Simulation summary

Crystal, Space group, System, Functional, Remark, Magnetic moment [μB per atom], lab value
IrSbFe2O6, Cmc21, -, DFT-r2SCAN, -, 0.85, -
hexagonal VTaSe4, P-6m2, "+1.6% biaxial strain parallel to (0001), zero out-of-plane strain", DFT-PBEsol, -, 0.15, -
tetragonal MgFe2O4, I4_1/amd, -, DFT-HSE06, -, 0.00, "MgFe2O4 (spinel, Fd-3m): saturation moment per atom 0.157 μB"
monoclinic CdMnTe2, Cm, +3.6% uniaxial strain parallel to [010], DFT (LDA), -, 0.00, -
NaV2S4, P2/m, on the lattice of NaCr2S4, DFT-HSE06, -, 0.43, -
MoReSe4, P-6m2, -, r2SCAN+rVV10, -, 0.15, -
orthorhombic V3CrO8, Cmmm, "+1.5% biaxial strain parallel to (001), zero out-of-plane strain", revPBE, -, 0.42, -
monoclinic NiPS3, C2/m, (001) plane strained biaxially by +3%, vdW-DF-cx, -, 0.00, -
monoclinic V7Cr2Ni6, P2/m, -, DFT-PBE, -, 0.00, -
hexagonal MoVP2I2, P-6m2, under 1.5 GPa, DFT (LDA), doubtful, 0.26, -
rhombohedral ScBi2FeO6, R3, (0001) plane strained biaxially by +3%, PBE0, -, 0.50, -
hexagonal VNbSe4, P-6m2, -, rSCAN, -, 0.15, -
CdCl2-type NiCl2, -, "-3% biaxial strain parallel to (0001), zero out-of-plane strain", vdW-DF-C09, -, 0.67, -
grattarolaite (Fe3PO7), -, (0001) plane strained biaxially by -0.75%, DFT-PBEsol, not the ground state, 1.36, -
tetragonal PbCaRu2O6, I-42m, -, DFT (LDA), -, 0.05, -
tetragonal Sr2Cu3O4Br2, I4/mmm, -, DFT-PBEsol, doubtful, 0.07, -
tetragonal Mg14CuMnO16, P4/mmm, -, DFT-r2SCAN, doubtful, 0.16, -
monoclinic CoV2P2O10, P2_1/c, -, DFT-r2SCAN, -, 0.33, -
TiAl3N4, Pm-3m, on the lattice of TiGa3N4, DFT-PBEsol, -, 0.00, -
rhombohedral TiBiFe2O6, R3, -, revPBE, -, 0.01, -
fcc Fe, -, -, revPBE, not the ground state, 1.03, "Fe (fcc, Fm-3m): saturation moment per atom 2.5 μB (film, metastable fcc, epitaxial, high-spin, lattice constant 3.65 A)"
monoclinic Na2Ti2VO7, P2_1/m, -, DFT-r2SCAN, -, 0.08, -
trigonal HfTaVTe6, P3m1, -, optB88-vdW, -, 0.14, -
Hf2TiVN4, Cmmm, +1% biaxial strain in the (001) plane, SCAN, doubtful, 0.19, -